Relaxed structures from a DFT study of the gas-phase oxidative addition Pt(CH3)2 + H2S → PtH(CH3)2(SH)

They can include metastable forms and fragments. Learned potentials proposed many of the starting structures.

A free molecule (2 C, 8 H, 1 Pt and 1 S atoms, singlet), relaxed in ωB97X-D3(BJ):
12
pbc="F F F"
Pt -0.733 0.158 0.113
C 1.091 0.822 0.632
H 0.996 1.895 0.851
H 1.387 0.27 1.535
H 1.805 0.651 -0.184
C 0.001 -1.101 -1.323
H -0.843 -1.432 -1.954
H 0.394 -1.964 -0.76
H 0.791 -0.715 -1.983
H -0.528 0.912 -1.208
S -1.533 0.383 2.268
H -2.828 0.121 2.015

The reactants' complex (2 C, 8 H, 1 Pt and 1 S atoms, singlet), relaxed in ωB97X-D3(BJ):
12
pbc="F F F"
Pt -0.747 -0.361 -0.111
C 0.166 -1.292 -1.656
H 1.012 -1.921 -1.329
H 0.539 -0.583 -2.415
H -0.577 -1.954 -2.147
C 0.934 0.612 0.36
H 0.739 1.698 0.33
H 1.751 0.374 -0.336
H 1.237 0.322 1.381
S -1.993 0.618 1.641
H -1.232 0.539 2.748
H -1.829 1.948 1.532
